monoclinic LaZnAl [No. 12]; HSE06; volume: 23.4 Å³ per atom
tetragonal ErAgTe₂ [No. 113]; PBEsol; volume: 28.2 Å³ per atom
monoclinic MgBe₂S₃ [No. 9]; PBEsol; volume: 16.6 Å³ per atom
orthorhombic PbSn₂S₂Se [No. 36]; HSE06; volume: 28.2 Å³ per atom
Pb3SSe2 [P21/m]; r2SCAN; volume: 28.5 Å³ per atom
cubic Fe₅Co₃ [No. 229]; LDA; volume: 10.6 Å³ per atom
tetragonal Ir₃Ni [No. 123]; r2SCAN; volume: 13.3 Å³ per atom
rhombohedral NiPd₇Al₈ [No. 146]; EAM (force field); volume: 15.9 Å³ per atom
cubic Nb₄CoIr₃Pb₄ [No. 215]; SevenNet-0 (machine-learned potential); volume: 20.7 Å³ per atom
tetragonal Ti₄FeRh [No. 123]; r2SCAN+rVV10; volume: 14.5 Å³ per atom
CoAu3Ni3 [Imm2]; PBEsol; volume: 13.3 Å³ per atom
Ba2Sr3SnS6 [C2]; PET-MAD-S 1.6 (machine-learned potential); volume: 29.1 Å³ per atom